DFT results

r2SCAN gives the (110) surface of MgNbRuAl (F-43m) (4.4 Å film) an average nearest-neighbor distance ⟨dNN⟩ of 2.546 angstrom, a height difference between the highest and lowest nuclei in the film of 3.248 angstrom and a smallest interatomic separation of 2.453 angstrom.
r2SCAN gives the (110) face of CaMgLa₂ (P4mm) (10.4 Å film) an average nearest-neighbor distance ⟨dNN⟩ of 3.382 angstrom, a height difference between the highest and lowest nuclei in the film of 8.110 angstrom and a smallest interatomic separation of 3.326 angstrom.
PBEsol gives a (001) film of Ca2In2Bi3 (about 10 Å thick ({0001} on the underlying hexagonal axes), with Cd for the outermost In) an average nearest-neighbor distance ⟨dNN⟩ of 3.038 angstrom, a geometric thickness (center to center of the outermost atoms) of 7.624 angstrom and a distance from a substituent to the closest unsubstituted atom of the slab of 2.912 angstrom.
r2SCAN gives the (010) face of Sc₅GaN₆ (C2/m) (4.7 Å film) an average nearest-neighbor distance ⟨dNN⟩ of 2.160 angstrom, a height difference between the highest and lowest nuclei in the film of 3.002 angstrom and a smallest interatomic separation of 2.146 angstrom.